We ran DFT-r2SCAN on Sr3Pd4In4 (Immm, #71) and found that its width of the photon-energy range with hyperbolic dispersion is 0.00 eV and its mean imaginary part of the interband dielectric function from 800 to 2500 nm is 34. We ran DFT-r2SCAN on Au2InGa2 (P63/mmc, #194) and found that its width of the photon-energy range with hyperbolic dispersion is 0.00 eV and its mean imaginary part of the interband dielectric function from 800 to 2500 nm is 37. When Y3AlN2 (P63/mmc) is calculated with DFT-r2SCAN, the width of the photon-energy range with hyperbolic dispersion is 0.39 eV and the mean imaginary part of the interband dielectric function from 800 to 2500 nm is 14. We ran DFT-r2SCAN on TiTaPd2 (P4/mmm) and found that its width of the photon-energy range with hyperbolic dispersion is 0.00 eV and its mean imaginary part of the interband dielectric function from 800 to 2500 nm is 40. When La3Rh7Ge2 (R-3m, #166) is calculated with DFT-r2SCAN, the width of the photon-energy range with hyperbolic dispersion is 0.00 eV and the mean imaginary part of the interband dielectric function from 800 to 2500 nm is 51. We ran DFT-r2SCAN on CaGeAs (P4/nmm, #129) and found that its width of the photon-energy range with hyperbolic dispersion is 0.34 eV and its mean imaginary part of the interband dielectric function from 800 to 2500 nm is 3.0. When V2P (divanadium phosphide) (Pnma, #62) is calculated with DFT-r2SCAN, the width of the photon-energy range with hyperbolic dispersion is 0.00 eV and the mean imaginary part of the interband dielectric function from 800 to 2500 nm is 49. When Ni4CuGe (C2/m, #12) is calculated with DFT-r2SCAN, the width of the photon-energy range with hyperbolic dispersion is 0.00 eV and the mean imaginary part of the interband dielectric function from 800 to 2500 nm is 42. We ran DFT-r2SCAN on Ca2ScRh7As3 (I-4m2, #119) and found that its width of the photon-energy range with hyperbolic dispersion is 0.00 eV and its mean imaginary part of the interband dielectric function from 800 to 2500 nm is 42. We ran DFT-r2SCAN on Sr2In5Sn4 (C2/m, #12) and found that its width of the photon-energy range with hyperbolic dispersion is 0.00 eV and its mean imaginary part of the interband dielectric function from 800 to 2500 nm is 56. When Mg2Pt4Ga3 (Cmce, #64) is calculated with DFT-r2SCAN, the width of the photon-energy range with hyperbolic dispersion is 0.00 eV and the mean imaginary part of the interband dielectric function from 800 to 2500 nm is 56. When Sc6Se2S3 (C2/m, #12) is calculated with DFT-r2SCAN, the width of the photon-energy range with hyperbolic dispersion is 0.00 eV and the mean imaginary part of the interband dielectric function from 800 to 2500 nm is 34.